Calculations on BaSrCrO4 (100) in P2_1/m (11.1 Å film) with HSE yield an average distance from each atom to its closest neighbor of 1.959 Å, a slab thickness between the outermost nuclei of 10.20 Å and a minimum atomic pair distance r_min of 1.730 Å.
Calculations on the (100) surface of BeHg3S4 in I-42m (11.2 Å film) with HSE yield an average distance from each atom to its closest neighbor of 2.243 Å, a slab thickness between the outermost nuclei of 11.56 Å and a minimum atomic pair distance r_min of 2.038 Å.
Calculations on U2PN2 (10-11) in P-3m1 (8.7 Å film) with GGA-PBEsol yield an average distance from each atom to its closest neighbor of 2.263 Å, a slab thickness between the outermost nuclei of 7.684 Å and a minimum atomic pair distance r_min of 2.067 Å.
Calculations on Pb3S2Se (010) in P2_1/m (6.3 Å film) with r²SCAN yield an average distance from each atom to its closest neighbor of 2.676 Å, a slab thickness between the outermost nuclei of 4.260 Å and a minimum atomic pair distance r_min of 2.508 Å.
With r2SCAN+D3(BJ), we obtain for a two-dimensional crystal of CuAsSe2 in Pnma (1 layer) an average distance from each atom to its closest neighbor of 2.344 Å, a thickness excluding van der Waals radii of 5.176 Å, a lattice parameter along the a axis of 3.762 Å and a b-axis length of 6.239 Å.
With GGA-PBEsol, we obtain for the (110) surface of TiW2Mn in F-43m (4.3 Å film) an average distance from each atom to its closest neighbor of 2.440 Å, a slab thickness between the outermost nuclei of 2.282 Å and a minimum atomic pair distance r_min of 2.393 Å.
With r²SCAN, we obtain for MgYPd2 (110) in P4/mmm (4.8 Å film) an average distance from each atom to its closest neighbor of 2.677 Å, a slab thickness between the outermost nuclei of 2.634 Å and a minimum atomic pair distance r_min of 2.626 Å.
With r²SCAN, we obtain for PdCuAsO (100) in P4/nmm (7.8 Å film) an average distance from each atom to its closest neighbor of 2.135 Å, a slab thickness between the outermost nuclei of 7.430 Å and a minimum atomic pair distance r_min of 1.834 Å.
Calculations on rock-salt CrN (001) (18.2 Å film) with r²SCAN (remark: not the ground state) yield an average distance from each atom to its closest neighbor of 2.064 Å, a slab thickness between the outermost nuclei of 16.75 Å and a minimum atomic pair distance r_min of 2.007 Å.
With r²SCAN, we obtain for Ti5Co (10-10) in P6_3/mmc (9.4 Å film) an average distance from each atom to its closest neighbor of 2.461 Å, a slab thickness between the outermost nuclei of 8.052 Å and a minimum atomic pair distance r_min of 2.356 Å.
With r²SCAN, we obtain for SrMgAgAl2 (010) in Imm2 (9.0 Å film) an average distance from each atom to its closest neighbor of 2.769 Å, a slab thickness between the outermost nuclei of 6.801 Å and a minimum atomic pair distance r_min of 2.574 Å.
With r²SCAN, we obtain for Hf3Si (100) in I4/mmm (6.2 Å film) an average distance from each atom to its closest neighbor of 2.890 Å, a slab thickness between the outermost nuclei of 4.232 Å and a minimum atomic pair distance r_min of 2.809 Å.
With r²SCAN, we obtain for TlO4Br (001) in Pnma (7.6 Å film) an average distance from each atom to its closest neighbor of 1.833 Å, a slab thickness between the outermost nuclei of 6.858 Å and a minimum atomic pair distance r_min of 1.618 Å.
With GGA-PBEsol, we obtain for a (100)-oriented slab of TiPdNiAu (about 8 Å thick, with Cd for the outermost Au) an average distance from each atom to its closest neighbor of 2.585 Å, a thickness excluding van der Waals radii of 6.587 Å and a nearest-neighbor distance between a substituted site and the rest of the film of 2.754 Å.
Calculations on a two-dimensional crystal of HfSbS4 in C2/m (1 layer) with r2SCAN+D3(BJ) yield an average distance from each atom to its closest neighbor of 2.562 Å, a thickness excluding van der Waals radii of 2.933 Å, a lattice parameter along the a axis of 3.651 Å and a b-axis length of 6.493 Å.
Calculations on the (110) surface of Mg2AuAg in Fm-3m (18.5 Å film) with r²SCAN yield an average distance from each atom to its closest neighbor of 2.813 Å, a slab thickness between the outermost nuclei of 16.40 Å and a minimum atomic pair distance r_min of 2.732 Å.
Calculations on a (100)-oriented slab of Y2RhNiAl (about 8 Å thick (on the ordered crystal's own axes), with Zn for the outermost Al) with GGA-PBEsol yield an average distance from each atom to its closest neighbor of 2.560 Å, a thickness excluding van der Waals radii of 6.182 Å and a nearest-neighbor distance between a substituted site and the rest of the film of 2.413 Å.
With r²SCAN, we obtain for Ba4SbS2 (010) in Cmcm (14.6 Å film) an average distance from each atom to its closest neighbor of 3.109 Å, a slab thickness between the outermost nuclei of 14.12 Å and a minimum atomic pair distance r_min of 2.947 Å.
Calculations on a sheet of Mo2VS3Se3 in Cm (2 layers) with r2SCAN+D3(BJ) yield an average distance from each atom to its closest neighbor of 2.414 Å, a thickness excluding van der Waals radii of 9.596 Å and a mean layer spacing of 6.232 Å.
Calculations on a (110) film of Pt3Cu (about 10 Å thick ({100} on the underlying cubic axes), with Ni for the outermost Pt) with GGA-PBEsol yield an average distance from each atom to its closest neighbor of 2.525 Å, a thickness excluding van der Waals radii of 7.298 Å and a nearest-neighbor distance between a substituted site and the rest of the film of 2.475 Å.
With r²SCAN, we obtain for the (001) surface of BaPdGe in P213 (6.7 Å film) an average distance from each atom to its closest neighbor of 2.635 Å, a slab thickness between the outermost nuclei of 5.139 Å and a minimum atomic pair distance r_min of 2.378 Å.
With r²SCAN, we obtain for ScAgZn2 (110) in F-43m (6.8 Å film) an average distance from each atom to its closest neighbor of 2.714 Å, a slab thickness between the outermost nuclei of 4.944 Å and a minimum atomic pair distance r_min of 2.680 Å.
Calculations on monoclinic double perovskite Sr2ScNbO6 (010) (11.4 Å film) with HSE yield an average distance from each atom to its closest neighbor of 2.044 Å, a slab thickness between the outermost nuclei of 10.47 Å and a minimum atomic pair distance r_min of 1.830 Å.
With HSE06+D3, we obtain for a two-dimensional crystal of Bi5SbSe2Te7 in Cm (1 layer) an average distance from each atom to its closest neighbor of 3.023 Å, a thickness excluding van der Waals radii of 7.346 Å, a lattice parameter along the a axis of 4.282 Å and a b-axis length of 22.29 Å.